DFT results

Bi3K4SbS4Se4 [Cm, #8] was studied in HSE (remark: doubtful: it includes the strain energy of another functional's geometry), where its alloy formation enthalpy from the Cm parent compounds KBiSSe and KSbSSe equals 1.591 meV/atom.